DFT results

Task: estimate the WC result for lithium strontium gold oxide (LiSr2AuO4) (P4/mmm) (+1% biaxial strain in the (001) plane).
Answer: mean electron mass 1.00 electron masses

Task: estimate the HSE06 result for La2Se2HF (P-6m2).
Answer: mean electron mass 0.35 electron masses

Q: What does WC give for cesium silver bromide (CsAgBr2) (P4/nmm)?
A: The mean electron mass is 0.26 electron masses.

Task: estimate the N12 result for HfS3 (Cmcm).
Answer: mean electron mass 0.64 electron masses